Within DFT-PBE, cubic As12 Er1 Ni4 in Im-3, no. 204 is found to have an a of 8.484 Å.

Ti3NiSi4 in Pm (+1.5% uniaxial strain along [001]) was studied in DFT-PBE, where its a equals 4.955 Å, its b-axis length equals 3.790 Å, its lattice parameter c equals 6.201 Å, its ρ_calc equals 4.570 g/cm3, its nearest-neighbor distance averaged over all atoms equals 2.433 Å and its min. Ti–1NN distance equals 2.491 Å.

Li2MnCo3O8 in R3m was studied in DFT-PBE, where its cell volume per atom equals 9 Å³ per atom.

Within DFT-PBEsol, tetragonal H2 Se1 Si1 in P4/mmm, no. 123 is found to have a lowest zone-center optical phonon frequency (negative if imaginary) of -46.89 cm^-1.